Relaxed structures from a DFT study of GaAlAs2 (P-4m2) with Be on 3.12% of the Ga sites (3.4×10²⁰ cm⁻³); ordered alloy, periodic array of neutral dopants, at the undoped r2SCAN lattice

They can include metastable forms, forms that only their symmetry keeps from distorting, and reference structures, such as a clean host or a free molecule. Many lattices were held, and may come from another functional.

A doped cell (32 Al, 64 As, 1 Be and 31 Ga atoms), relaxed in r2SCAN on the undoped crystal's lattice:
128
Lattice="8.0284 8.0284 11.3381 8.0284 -8.0284 -11.3381 -8.0284 8.0284 -11.3381" pbc="T T T"
As 2.004 0 -18.442
Ga 0 0 -17.018
Ga 4.005 0 -17.015
As 4.015 -2.006 -15.586
As 0 2.006 -15.586
As 4.015 2.006 -15.586
Al 6.022 -2.016 -14.167
Al -2.007 2.009 -14.173
Al 2.007 2.009 -14.173
Al 6.022 2.016 -14.167
As 6.03 -4.026 -12.76
As 2.008 0 -12.76
As 6.022 0 -12.762
As -2.011 4.016 -12.759
As 2.011 4.016 -12.759
As 6.03 4.026 -12.76
Ga 8.028 -4.076 -11.309
Ga 4.025 -4.025 -11.338
Ga 0 0 -11.338
Ga 4.016 0 -11.336
Ga 8.028 0 -11.332
Ga -4.025 4.025 -11.338
Ga 0 4.016 -11.34
Ga 4.025 4.025 -11.338
Ga 8.028 4.076 -11.309
As 8.028 -6.152 -10
As 8.028 6.152 -10
As 4.016 -2.011 -9.917
As 8.028 -2.024 -9.923
As 0 2.008 -9.916
As 4.016 2.011 -9.917
As 8.028 2.024 -9.923
As -4.026 6.03 -9.917
As 0 6.022 -9.914
As 4.026 6.03 -9.917
Al 6.067 -6.029 -8.54
Al 9.99 -6.029 -8.54
Al 2.009 -2.007 -8.503
Al 6.027 -2.01 -8.503
Al 10.03 -2.01 -8.503
Al 2.009 2.007 -8.503
Al 6.027 2.01 -8.503
Al 10.03 2.01 -8.503
Al -2.016 6.022 -8.509
Al 2.016 6.022 -8.509
Al 6.067 6.029 -8.54
Al 9.99 6.029 -8.54
As 6.024 -4.025 -7.101
As 10.033 -4.025 -7.101
As 2.006 0 -7.09
As 6.02 0 -7.091
As 10.037 0 -7.091
As -2.006 4.015 -7.09
As 2.006 4.015 -7.09
As 6.024 4.025 -7.101
As 10.033 4.025 -7.101
As -2.008 8.028 -7.092
As 2.008 8.028 -7.092
As 6.024 8.028 -7.104
Ga 4.017 -4.011 -5.669
Ga 8.028 -4.015 -5.676
Ga 12.039 -4.011 -5.669
Ga 0 0 -5.658
Ga 4.014 0 -5.662
Ga 8.028 0 -5.669
Ga 12.043 0 -5.662
Ga 0 4.005 -5.661
Ga 4.017 4.011 -5.669
Ga 8.028 4.015 -5.676
Ga 12.039 4.011 -5.669
Ga 0 8.028 -5.669
Ga 4.023 8.028 -5.677
As 4.004 -2.004 -4.237
As 8.028 -2.009 -4.247
As 12.053 -2.004 -4.237
As 0 2.004 -4.234
As 4.004 2.004 -4.237
As 8.028 2.009 -4.247
As 12.053 2.004 -4.237
As 0 6.02 -4.246
As 4.013 6.023 -4.248
As 8.028 6.023 -4.248
As 0 10.037 -4.246
As 4.013 10.034 -4.248
Al 1.999 -1.962 -2.798
Al 6.018 -2.002 -2.835
Al 10.039 -2.002 -2.835
Al 14.058 -1.962 -2.798
Al 1.999 1.962 -2.798
Al 6.018 2.002 -2.835
Al 10.039 2.002 -2.835
Al 14.058 1.962 -2.798
Al 2.006 6.012 -2.829
Al 6.021 6.019 -2.835
Al 10.036 6.019 -2.835
Al 2.006 10.045 -2.829
As 6.005 0 -1.416
As 10.052 0 -1.416
As 1.998 4.003 -1.421
As 6.018 4.012 -1.421
As 10.039 4.012 -1.421
As 2.007 8.028 -1.424
As 6.021 8.028 -1.422
As 1.998 12.054 -1.421
As 1.877 0 -1.338
As 14.18 0 -1.338
Be 0 0 0
Ga 3.952 0 -0.029
Ga 8.028 0 -0.006
Ga 12.105 0 -0.029
Ga 4.004 4.004 0
Ga 8.028 4.012 -0.002
Ga 4.012 8.028 0.002
As 4.003 1.998 1.421
As 8.028 2.007 1.424
As 12.054 1.998 1.421
As 4.012 6.018 1.421
As 8.028 6.021 1.422
As 4.012 10.039 1.421
Al 6.012 2.006 2.829
Al 10.045 2.006 2.829
Al 6.019 6.021 2.835
Al 6.019 10.036 2.835
As 6.023 4.013 4.248
As 10.034 4.013 4.248
As 6.023 8.028 4.248
Ga 8.028 4.023 5.677
As 8.028 6.024 7.104
